Computed values

Crystal; Symmetry; System; Functional; Remark; Result; lab value
Ag2HgSnS2Se2; Fmm2; -; LDA; -; energy of formation -0.2 eV per atom; -
Y2O3; Pbcn, No. 60; 15 GPa; r²SCAN; -; "lattice constant a 8.077 Å; lattice constant b 5.617 Å; lattice constant c 5.731 Å; density 5.768 g/cm³; mean distance to the nearest neighbour 2.183 Å; shortest distance from Y to its first shell of neighbours 2.182 Å"; Y2O3 (cubic, Ia-3) at ambient pressure: density = 5 g/cm³ (theoretical density, X-ray and pycnometer)
LuAgZn2; Fm-3m, No. 225; -; r²SCAN; -; energy of formation -0.3 eV per atom; -
Cs4TlI3Cl2; P1, No. 1; -; r²SCAN; doubtful; hole mass (harmonic mean over directions) 5.738 m_e; -
Li2Ga2S3Se; C2, No. 5; -; r²SCAN; -; "shortest distance from Se to its first shell of neighbours 2.397 Å; longest distance from Se to its first shell of neighbours 2.534 Å"; -
SrBi2O6; P-31m, No. 162; under biaxial strain of +1.5% in the (10-10) plane; DD-RSH-CAM+SOC; -; calculated smallest direct gap 4.388 eV; -
MgAl2SnO6; R3, No. 146; under biaxial strain of +0.5% in the (0001) plane; MACE-MPA-0 (machine-learned potential); -; "energy relative to the unstrained cell 0.660 meV/atom; mean in-plane stress, positive in tension 2.091 GPa"; -
HfPb2; P2_1/m, No. 11; -; PET-OMAD-S (machine-learned potential); -; volume 24 Å³ per atom; -
YTiRuAg; P4mm; -; r²SCAN; -; "density 7.697 g/cm³; mean distance to the nearest neighbour 2.772 Å; lattice constant a 3.208 Å; lattice constant c 7.245 Å; mean distance from the Ti site to its 13 nearest neighbours 2.920 Å"; -
TaV3Pd4; I4mm, No. 107; -; GGA-PBEsol; -; "density of states within about 0.4 eV of the Fermi level 0.926 states/eV per atom; highest zone-centre vibration of the computed cell 260.7 cm⁻¹; energy of mixing from TaPd and VPd in the P4/nmm structure 19.45 meV/atom"; -
Ba2Ag2SeTeCl2; P4mm; -; HSE; -; "density 5.641 g/cm³; mean distance to the nearest neighbour 2.958 Å; lattice constant a 4.737 Å; lattice constant c 10.07 Å; mean distance from the Cl site to its 4 nearest neighbours 3.069 Å"; -
VPt2Al; Fm-3m, No. 225; -; AM05; -; "density of states within about 0.2 eV of the Fermi level 1.202 states/eV per atom; mean Fermi velocity 2.532 10⁵ m/s; spin polarisation near the Fermi level 45.51 %; largest spin moment on one atom 1.411 μB"; -